Computed values

We ran WC on CsAlSe2 (Fd-3m) and found that its average electron effective mass is 0.17 m0.

When AgCu2Sn (Fm-3m) (+4.5% (111) biaxial strain, out-of-plane dimension fixed) is calculated with LDA, the density of states within about 0.2 eV of the Fermi energy is 0.253 states/eV per atom and the average vF is 10.27 10⁵ m/s.

When Ti2TaRh6Pt3 (Pmm2) is calculated with PET-OMat-S (machine-learned potential), the compression modulus is 239 GPa.

We ran PBEsol on TlTaO4 (Cmc21) and found that its harmonic average of the effective mass of holes over crystal directions is 3.625 m0.

We ran PBE on LiLaSn2O6 (Fm-3m) and found that its ΔEf is -1.96 eV atom⁻¹.

We ran r2SCAN on ordered Ba0.5Sr0.5CrO3 (Fm-3m) ((001)-plane biaxial strain: +3%) and found that its magnetic moment per atom is 0.00 μB/atom.

We ran PBE on NiPtAl6 (P-6m2) and found that its mass density is 5.581 g/cm³, its average nearest-neighbor distance is 2.484 Å, its a-axis lattice constant is 4.315 Å, its lattice constant c is 7.670 Å and its mean bond length between the Pt site and its 11 nearest neighbours is 2.705 Å.

When HfSiO4 (P63mc) is calculated with LDA (remark: doubtful: it includes the strain energy of another functional's geometry), the ΔEf is -3.34 eV atom⁻¹. When HfSiO4 (hafnon (zircon structure), I41/amd) is measured, the formation enthalpy is -2050.6 kJ/mol (298 K, drop solution calorimetry).